Computed values

formula & symmetry & functional & result \\
\hline
Cs2PtF6 & P-3m1 & the Bethe-Salpeter equation (on r2SCAN's bands) & BSE binding energy of the lowest singlet exciton 4.395 eV; singlet–triplet exchange splitting of the lowest exciton 510.9 meV \\
CsTlO$_2$ & R$\bar{3}$m & DFT-HSE06 & calculated min. direct gap 2.36 eV \\